[r2SCAN+rVV10] α-quartz SiO2(10-10) with 7.6 vicinal silanols per nm², etch step (*O)3SiF + H2O(g) → (*O)2SiF(OH) + *OH (H2O breaking the Si-O back bond), 1.31 nm² cell (remark: this method missed its lab check on barriers): activation barrier (from the adsorbed state) = 1.60 eV, transition-state energy (relative to the separated reactants) = 0.75 eV, reverse barrier = 1.09 eV
[rev-vdW-DF2//r2SCAN+rVV10] H-covered Si(111) with one adatom bound to each topmost Si, etch step (*Si)3Si(OCH3) + HCl(g) → (*Si)2SiCl(OCH3) + *SiH (HCl breaking the Si-Si back bond), periodic slab with a lateral area of 1.15 nm² (remark: r2SCAN+rVV10 missed its lab check on barriers): activation barrier (from the adsorbed state) = 1.68 eV, transition-state energy (relative to the separated reactants) = 1.33 eV, reverse barrier = 1.45 eV
[HSE06-D3(BJ)//r2SCAN+rVV10 with a ωB97M-V cluster correction] H/Ge(100)-(2×1) with H-Ge-Ge-H dimers, etch step (*Ge)2(*GeH)Ge(OCH3) + H2O(g) → (*Ge)2Ge(OCH3)(OH) + *GeH2 (H2O breaking the Ge-Ge dimer bond), periodic slab with a lateral area of 1.28 nm² (remark: r2SCAN+rVV10 missed its lab check on barriers): activation barrier (from the adsorbed state) = 1.38 eV, transition-state energy (relative to the separated reactants) = 0.99 eV, reverse barrier = 1.20 eV
[rev-vdW-DF2//r2SCAN+rVV10] β-Si3N4(0001) with 6.0 NH2 and 6.0 NH per nm², etch step (*N)2(*NH)Si(CH3) + H2O(g) → (*N)2(*NH)Si(OH) + CH4(g) (H2O replacing CH3), 1.50 nm² cell (remark: r2SCAN+rVV10 missed its lab check on barriers; a lower path may exist; the saddle may be that of another motion): activation barrier (from the adsorbed state) = 2.78 eV, transition-state energy (relative to the separated reactants) = 2.31 eV, reverse barrier (from the adsorbed products) = 3.94 eV